{"formula": "zinc-blende AsGa", "case": "vacancy on the As sublattice, charge 0, spin 1/2, about Cs symmetry, nucleus: As with 4 Ga at 2.45 to 2.49 Å, 2.49 Å from the atom with the most spin", "xc": "r²SCAN on HSE06 geometries", "remark": "this charge is never the stable one; the isotropic part lacks core polarization; in a test radical the isotropic part was over 25% off the all-electron value", "Fermi contact hyperfine constant of ⁷⁵As [MHz]": 112, "axial component T of the As-75 hyperfine tensor (A∥ = a_iso + 2T) [MHz]": 14.4}